Calculated properties

We ran r²SCAN+rVV10 on rhombohedral K2LiDyCl6 (R3) and found that its crystal density is 2.72 g cm⁻³.